First-principles data

Cr<sub>2</sub>RuRh [Pmmn, #59] by r²SCAN → resistivity times mean free path along worst axis 17.8 ×10⁻¹⁶ Ω m²
VAuAl [P4/nmm, #129] by r²SCAN → resistivity times mean free path along worst axis 85.5 ×10⁻¹⁶ Ω m²
MoAlB<sub>4</sub> [Immm, #71] by r²SCAN → resistivity times mean free path along worst axis 14.9 ×10⁻¹⁶ Ω m²
Sr<sub>2</sub>Au<sub>6</sub>AlSi [R-3m, #166] by r²SCAN → resistivity times mean free path along worst axis 28.6 ×10⁻¹⁶ Ω m²
Ta<sub>2</sub>PdTe<sub>5</sub> [Cmcm, #63] by r2SCAN+rVV10 → resistivity times mean free path along worst axis 407 ×10⁻¹⁶ Ω m²
Ti<sub>2</sub>CoRh [P4/mmm, #123] by r²SCAN → resistivity times mean free path along worst axis 11.6 ×10⁻¹⁶ Ω m², spin polarisation of current 32 %
NiBr<sub>3</sub> [R-3, #148] by r2SCAN+U+rVV10 → resistivity times mean free path along worst axis 125 ×10⁻¹⁶ Ω m², spin polarisation of current 100 %
Ag2Au3Ga2 [C2/m] by r²SCAN → resistivity times mean free path along worst axis 17.3 ×10⁻¹⁶ Ω m²